Compound; Space group; Theory; Result
Y2ZrIr2In3; Amm2; r²SCAN; "absorption of a small sphere in water (400 to 700 nm) 16 μm²/μm³; absorption of a small sphere in water (700 to 1350 nm) 4.7 μm²/μm³"
BaH2Ni3O10V2; R-3m; r²SCAN+U; mean electron effective mass 12.00 m_e